| Formula | Theory | Remark | E$_{th}$ (thermochemical, 0 K) [eV] |
|---|---|---|---|
| polar dissociation of gaseous TiH$_{3}$(SH) under electron impact (positive ion: rearranged TiH$_{3}$⁺, negative ion: SH⁻) | CCSD(T)//ωB97X-D3(BJ) | not checked against measurements | 8.35 |
| the gas-phase dissociative electron attachment e⁻ + GaH2(SMe) → GaH(SMe)⁻ + H | ωB97M-V//ωB97X-D3(BJ) | not checked against measurements | 1.61 |
| dissociative electron attachment to gas-phase SnOBr$_{2}$ yielding Br⁻ and SnOBr | B2GP-PLYP-D3(BJ)//ωB97X-D3(BJ) | not checked against measurements | -0.77 |
| electron-impact cracking of Sr(O$_{2}$CH)$_{2}$ gas to Sr(O$_{2}$CH)⁺ + O$_{2}$CH + 2e⁻ | ωB97M-V//ωB97X-D3(BJ) | not checked against measurements | 10.78 |